DFT results

At the ωB97M-V without VV10//ωB97X-D3(BJ) level, gaseous CrO2Br (name: bromodioxochromium) (remark: not checked against measurements) shows a mean static electronic polarizability of 8.85 Å³.
At the r²SCAN level, an Oᵢ-P_Si pair in beta-trisilicon tetranitride [P6₃/m, No. 176] (charge -1, Cs symmetry, local vibrational mode: the highest of 2 found about its light atoms, mainly a stretch of P-O) (remark: may lie within the host's longitudinal optical band) shows a share of the mode's kinetic energy (on the defect's O) of 0.60, a share of the mode's kinetic energy (on the defect's P) of 0.32 and an angle of the motion from the c axis (for the defect's O) of 90 degrees.
At the r2SCAN+rVV10 level, wurtzite Al₀.₇₅Sc₀.₂₅N in which Mg replaces 12.5% of the cations and 4.17% of the N sites are left vacant for charge compensation (no applied stress, one SQS realization with cell contents Al₃₀Sc₁₂Mg₆N₄₆) shows a mean Born effective charge of N (perpendicular to c) of -2.69 e and a mean Born effective charge of N (along c) of -2.85 e.
According to HISS + transition-state theory with a kT/h prefactor, V_O near the SiO₂/GaN interface on the polar faces of GaN (0.7 Å into the amorphous SiO2 from interface 1, the Ga face, (0001), of GaN against SiO2, total charge +2, reaction: H in the O vacancy + H on a nearby anion → the vacancy + H2) (remark: one path at one site in one model; not checked against measurements) has a log10 of the zero-point-corrected reverse rate per second (at 125 °C) of -1.1 and a log10 of the zero-point-corrected reverse rate per second (at 400 °C) of 4.9.
According to HSE06 (partly with r2SCAN force constants) + T-matrix and Boltzmann transport, Si_As in cubic indium monoarsenide [F4̄3m, No. 216] (defect charge -1, concentration 1e20 cm⁻³, carrier-phonon scattering not included) (remark: the same calculation in r2SCAN missed its lab check on dopants that give free carriers; the defect's scattering is probably a little low) has a lattice thermal conductivity at 300 K (with only the defect's force-constant change) of 24.9 W/(m K).
At the r2SCAN+rVV10 level, tetragonal (P42/nmc) HfO₂ co-doped with Gd on 6.25% and Ce on 3.12% of the cation sites, with compensating vacancies on 1.56% of the O sites (no applied stress, one SQS realization with cell contents Hf₂₉Gd₂CeO₆₃) shows a volume per cation site of 33.58 Å³.
According to transition-state theory on r2SCAN+rVV10, bis(tert-butylimido)bis(dimethylamido)molybdenum adsorbed on a full inhibitor layer of (dimethylamino)trimethylsilane (bound by SiMe3(NMe2) + H* → SiC3H9* + C2H7N; 2.8 per nm²) on amorphous SiO2 with 4.1 OH per nm² (1.45 nm² cell, gas at 10 Pa) (remark: not checked against measurements; one patch of a glass that a learned potential made; the slab has a lower form; with estimated vibrations) has a log10 of the equilibrium fractional coverage by the intact molecule, ignoring reactions (250 °C) of -10.3.
According to r2SCAN + Kubo-Greenwood on PBEsol geometries, a random distribution of Si on the Ti sublattice of titanium [P6₃/mmc, No. 194] (mean over directions with stationary atoms, 12.0 defects for every 100 sites of the host lattice) (remark: not checked against measurements) has a residual resistivity of 161 μΩ cm and a residual resistivity per defect concentration of 13 μΩ cm per % of sites.
At the ωB97M-V/SMD//B3LYP-D4 with 12 explicit outer waters level, [Bi(H₂O)₈]³⁺ + H₂PO₄⁻ ⇌ [Bi(H₂PO₄)(H₂O)₇]²⁺ + H₂O in water (ligand, in any protonation state: phosphate) (remark: this method missed its lab check; the method's mean absolute error on like measurements is 1.8 log units) shows a log10 of the binding constant at 25 °C of 2.8 and a standard Gibbs energy of reaction at 25 °C of -15.9 kJ/mol.
According to ωB97M-V//ωB97X-D3(BJ), the gas-phase dissociative electron attachment e⁻ + B(SiMe3)Cl2 → B(SiMe3)Cl + Cl⁻ (remark: not checked against measurements) has a thermochemical threshold energy at 0 K of 1.59 eV.
According to r2SCAN + T-matrix and Boltzmann transport, Rh on Si's site in 4H-SiC [P63mc] (4H polytype, hexagonal (h) Si site, charge +1, no free-carrier scattering, 1e20 defects/cm³) (remark: this method missed its lab check on dopants that give free carriers; the defect's scattering is probably a little low) has a mean phonon-defect scattering rate from the force-constant change alone (2 THz) of 0.063 ns⁻¹, a mean phonon-defect scattering rate from the force-constant change alone (3 THz) of 0.35 ns⁻¹, a mean phonon-defect scattering rate from the force-constant change alone (4 THz) of 1.3 ns⁻¹, a mean phonon-defect scattering rate from the force-constant change alone (6 THz) of 14 ns⁻¹, a mean phonon-defect scattering rate from the force-constant change alone (8 THz) of 120 ns⁻¹ and a mean phonon-defect scattering rate from the force-constant change alone (12 THz) of 59 ns⁻¹.
At the transition-state theory with Eckart tunneling on ωB97M-V//ωB97X-D3(BJ) level, the gas-phase formation of AlH(CH₃)I and CH₄ from AlH(CH₃)₂ and HI by protonolysis (remark: this method missed its lab check on rates) shows a log10 of the reaction probability per collision (100 °C, high-pressure limit) of -5.6, a log10 of the reaction probability per collision (200 °C, high-pressure limit) of -5.2, a log10 of the reaction probability per collision (300 °C, high-pressure limit) of -4.9 and a log10 of the reaction probability per collision (400 °C, high-pressure limit) of -4.7.
At the B3LYP-D4/C-PCM level, the Si(NHSiH₃)₂(OH)-NHSiH₃ cluster model of silicon nitride at the third transition state of Si–N cleavage by H₂SO₄(aq) (3 further explicit waters, etchant at 1 mol/L, its parts already together, associative path; at this point: Si-N breaks) shows a Si-N distance (bond to the leaving group) of 2.639 Å and a magnitude of the imaginary frequency of 96 cm-1.
According to r2SCAN+rVV10, a free-standing β-Ga₂O₃ (010) slab (C2/m phase) with 10 cation layers (planes indexed using lattice constants 12.2, 3.0, 5.8 Å, after adsorption of 7 HF on each face of the 69 Å² cell) (remark: not checked against measurements) has a mean cation Bader charge in cation layer 1 (counted from the surface, mean of both faces) of 2.07 e, a mean cation Bader charge in cation layer 2 (counted from the surface, mean of both faces) of 1.97 e, a mean cation Bader charge in cation layer 3 (counted from the surface, mean of both faces) of 1.96 e, a mean cation Bader charge in cation layer 4 (counted from the surface, mean of both faces) of 1.95 e and a mean cation Bader charge in cation layer 5 (counted from the surface, mean of both faces) of 1.95 e.
At the RPBE//rev-vdW-DF2 level, the reaction SiH2F2* → SiHF2* + H* on Ru/Si-terminated CsCl-type RuSi(110) (remark: not checked against measurements) shows a reaction energy (each species adsorbed separately) of 0.05 eV.
At the CCSD(T) with measured sublimation enthalpies and rev-vdW-DF2's formation energy of the solid level, the reaction NiCp2(g) + SiH3CH3(g) → NiSi(s) + 11/5 CpH(g) + 7/5 H2(g) shows a reaction enthalpy at 298 K of -0.55 eV.
According to PBEsol, randomly distributed N interstitials in elemental rhodium [Fm3̄m, No. 225] (N_defects/N_sites = 2.9/100) has a shortest distance from N to the nearest N of 2.88 Å, a shortest distance from N to the nearest Rh of 1.95 Å and a shortest distance from Rh to the nearest Rh of 2.57 Å.
At the r2SCAN ΔSCF on r2SCAN+rVV10 geometries level, a C atom (bonded to 3 H and N; one of 10 alike) of intact adsorbed Ta(NMe2)5 on uncovered (111) face of iridium (coverage 0.98 × 10¹⁴ cm⁻²) (remark: its lab check passed, but had no case like this; partly dissociated, with a bond stretched by over 18%; the hole is probably overscreened in this small cell; a charge-transfer final state, so the main line may lie higher) shows a core-level C 1s binding energy (from the Fermi level, calibrated to one measured line) of 285.62 eV.
At the HSE06 (relaxed in HSE06) level, interstitial O in amorphous In-Ga-O with an In/Ga atomic ratio of 3/1 (at a site where it rests at charge 0 as a peroxide ion, with O bonded to In at 2.16 Å, In at 2.25 Å, In at 2.45 Å, and O bonded to Ga at 2.01 Å, In at 2.10 Å, Fermi level at the conduction band minimum, against ½O2) (remark: a learned potential made the glass; not checked against measurements, and a related check on crystals missed; one site in one model) shows a formation energy (charge 0) of 0.73 eV and a formation energy (charge -2) of -0.38 eV.
At the r2SCAN with semicore states level, an In atom (bonded to 5 O at 2.05 to 2.37 Å) in amorphous In-Ga-Zn-O (In:Ga:Zn = 3:1:2) (defect-free, melt-quenched sample 7) (remark: such values missed their lab check, which had only other elements; a learned potential made the glass) shows a quadrupole coupling C_Q of ¹¹⁵In of 242 MHz.
At the r2SCAN with HSE06 band edges + a polaron self-interaction correction level, Sn_Ti in anatase (titanium(IV) oxide) (remark: a charge may not be stable) shows a zero phonon line (electron capture at charge +1) of 3.11 eV, a relaxation energy (electron capture at charge +1) of 0.97 eV, a mean phonon energy (electron capture at charge +1) of 60 meV, a lower bound on the Huang Rhys factor (electron capture at charge +1) of 16.3, a classical barrier to nonradiative capture (electron capture at charge +1) of 1.17 eV and an emission width at 300 K (electron capture at charge +1) of 0.63 eV.
At the harmonic transition-state theory on RPBE//rev-vdW-DF2 level, the elementary step CH₃CHCHC(CH₃)O* + * → CH₃CCHC(CH₃)O* + H* on θ-CuAl₂(001) with Al termination shows a log10 of the forward rate constant in s⁻¹ (200 °C) of 1.0, a log10 of the forward rate constant in s⁻¹ (300 °C) of 3.0, a log10 of the forward rate constant in s⁻¹ (400 °C) of 4.5, a log10 of the backward rate constant in s⁻¹ (300 °C, per site at unit coverages) of 4.3 and a log10 of the reaction probability per collision from the gas (300 °C) of -5.9.
According to optB88-vdW//rev-vdW-DF2, the reaction SiHCl* → SiCl* + H* on Ni-terminated δ-Ni2Si(100) (axes b < a < c) (remark: the same calculation in rev-vdW-DF2 missed its lab check) has an activation barrier from the adsorbed reactant of 0.28 eV.
According to ωB97M-V without VV10//ωB97X-D3(BJ), gaseous Al(SiH3)Cl2 (name: dichloro(silyl)aluminium) (remark: not checked against measurements) has a mean static electronic polarizability of 12.7 Å³.